DFT (r2SCAN) run on RhNi4 [I4/m, no. 87] finished: interband ε2 (0.5 eV) = 96, interband ε2 (0.75 eV) = 57, interband ε2 (1 eV) = 54, interband ε2 (1.25 eV) = 45, interband ε2 (1.5 eV) = 38, interband ε2 (2 eV) = 26
r2SCAN+U shifted to the HSE06 gap run on MgV2O4 [P1] finished: calculated onset above band gap = 0.18 eV, onset of direct absorption at 10 per μm = 3.13 eV, direct absorption at 589 nm = 0.00 per μm, efficiency of an ideal solar cell 0.5 μm thick by direct absorption = 6.7 %
r2SCAN+rVV10 run on C16H20O [P-1, no. 2] finished: energy above hull = 120 meV/atom, cohesive energy = 4.80 eV/atom, density = 1.29 g/cm³
r2SCAN shifted to the HSE06 gap run on glaserite-type Na2BaMgP2O8 [P-3m1, no. 164] finished: refractive index at 589 nm (across c) = 1.64, refractive index at 589 nm (along c) = 1.66
r2SCAN+rVV10 run on ordered Zr0.5Ti0.5S2 [C2/m, no. 12] finished: shear modulus = 27.6 GPa, Young's modulus = 67.1 GPa, Poisson ratio = 0.22, density = 3.51 g/cm³, hydrostatic bulk modulus = 30.8 GPa, universal anisotropy index = 4.7
r2SCAN+rVV10 shifted to the HSE06 gap run on TcCs2Cl2F4 [C2/m, no. 12] finished: refractive index at long wavelengths = 1.68, electronic permittivity = 2.82, refractive index at 589 nm = 1.70, birefringence at long wavelengths = 0.169, birefringence at 589 nm = 0.189, Abbe number = 39
r2SCAN+rVV10 run on Ga3RbCl8 [C2/m, no. 12] finished: nearest neighbours (Ga–Cl) = 2.17 Å, nearest neighbours (Rb–Cl) = 3.29 Å
DFT (r2SCAN) run on ZnCaGe [Pnma, no. 62] finished: plasma frequency = 1.64 eV, rms Fermi velocity = 4.28 ×10⁵ m/s, resistivity times mean free path = 82.7 ×10⁻¹⁶ Ω m², lowest plasma frequency = 1.37 eV, highest plasma frequency = 1.81 eV, resistivity times mean free path along best axis = 71.7 ×10⁻¹⁶ Ω m²